DFT results

PtPdGeSi (space group Pmn21), (100) surface, 7.2 Å film by PBEsol => surface energy σ 1.5 J/m2
W₂Si₃Ge (space group Amm2), (010)-oriented surface, thickness t = 6.9 Å by PBE => surface energy σ 2.1 J/m2
hexagonal FeGe (space group P6/mmm), (10-10) surface, 15.6 Å film by LDA (remark: doubtful: it includes the strain energy of another functional's geometry) => surface energy σ 1.8 J/m2
9R-ZnS, (11-20)-oriented surface, thickness t = 7.7 Å by Stillinger-Weber (force field) => surface energy σ 1.2 J/m2
PtCuAl4 (space group I422), (100) surface, 12.3 Å film by EAM (force field) => surface energy σ 1.3 J/m2
Ag₂Cu₃Al₅ (space group C2/m), (010)-oriented surface, thickness t = 4.1 Å by PBEsol => surface energy σ 1.2 J/m2
CrTaC₂ (space group R-3m), (10-10)-oriented surface, thickness t = 4.4 Å by PBEsol => surface energy σ 3.2 J/m2
CsGaS2-mC16 (space group C2/c), (001) surface, 5.5 Å film by PET-OMat-S+D3(BJ) (machine-learned potential) => surface energy σ 0.5 J/m2
MgGeN2 (space group R3m), (11-20) surface, 9.6 Å film by PBEsol => surface energy σ 1.2 J/m2
TiGa3 (space group Pm-3m), (111) surface, 11.4 Å film by WC (remark: doubtful: it includes the strain energy of another functional's geometry) => surface energy σ 0.6 J/m2
Ta₂ZrN₃ (space group P-62m), (10-10)-oriented surface, thickness t = 4.6 Å by r2SCAN => surface energy σ 3.2 J/m2
rutile HfO₂ (space group P4₂/mnm), (100)-oriented surface, thickness t = 9.7 Å by PBEsol (remark: doubtful: it includes the strain energy of another functional's geometry) => surface energy σ 1.4 J/m2
monoclinic ZrO₂ (space group P2₁/c), (010)-oriented surface, thickness t = 5.2 Å by PBE => surface energy σ 2.1 J/m2 [experimental value: ZrO2 (monoclinic, P21/c): mean surface energy 1.9 J/m² (surface enthalpy, derived from calorimetric data)]
FeCoB₂ (space group Pmn2₁), (100)-oriented surface, thickness t = 4.5 Å by PET-OMat-S (machine-learned potential) => surface energy σ 3.0 J/m2
TiAl2 (space group Cmmm), (010) surface, 18.2 Å film by PBE => surface energy σ 1.6 J/m2
BaFe2S3 (space group Cmcm), (110) surface, 19.8 Å film by MACE-MPA-0 (machine-learned potential) => surface energy σ 0.3 J/m2